Simulation summary

At the DFT-HSE06 level, an interstitial N atom paired with substitutional S in diamond cubic silicon (Fd-3m) (charge 0, spin 1/2, about Cs symmetry, nucleus: Si with 4 Si at 2.36 to 2.37 Å, 3.8 Å from the atom with the most spin, mean of 2 alike) (remark: the cell is far too small for this state; the isotropic part lacks core polarization) shows an isotropic ²⁹Si hyperfine coupling a of -22.3 MHz and an axial ²⁹Si hyperfine coupling b (A∥ = a + 2b) of -0.96 MHz. At the r2SCAN on HSE06 geometries level, Mg on Si's site in 3C-SiC (F-43m) (3C polytype, charge -1, spin 1/2, about C3v symmetry, nucleus: Si with 4 C at 1.82 to 1.90 Å, 3.78 Å from the atom with the most spin, mean of 6 alike) (remark: the isotropic part lacks core polarization) shows an isotropic ²⁹Si hyperfine coupling a of 2.81 MHz and an axial ²⁹Si hyperfine coupling b (A∥ = a + 2b) of -0.22 MHz.